Crystal  System  Method  Remark  Result
Ca adatom on a free-standing 1H-MoSe2 monolayer with two neighbouring V_Se2 column vacancies, top and bottom Se missing in each  at the energy maximum along the penetration reaction coordinate  r²SCAN+rVV10  -  distance from the sheet's mid-plane 1.96 Å; Bader charge of Ca 1.47 e; Hirshfeld moment on Ca 0.11 μ_B; spin moment of the whole cell (N↑ − N↓) 2 μ_B; shortest Ca-Se distance 2.83 Å; shortest Ca-Mo distance 3.09 Å
Cs adatom on a free-standing 1T-PtS2 monolayer with a nearest-neighbour S divacancy across the layer, one vacancy in the top and one in the bottom face  at the energy maximum along the penetration reaction coordinate  r²SCAN+rVV10  -  distance from the sheet's mid-plane 0.50 Å; Bader charge of Cs 0.79 e; Hirshfeld moment on Cs 0.02 μ_B; spin moment of the whole cell (N↑ − N↓) 1 μ_B; shortest Cs-Pt distance 2.97 Å; shortest Cs-S distance 3.50 Å
one F atom on free-standing graphene with a six-atom hole (one ring) whose 6 rim atoms are replaced by O  at the transition state for passing through  r²SCAN+rVV10  an electronic state is unsure  distance from the midplane of the sheet 0.00 Å; Bader charge on F -0.43 e; magnetic moment of F inside the projector-augmented-wave sphere 0.48 μ_B; nearest-neighbour F(guest)–O(sheet) separation 2.81 Å; maximal single-atom displacement in the host sheet 0.01 Å; substrate deformation energy 0.01 eV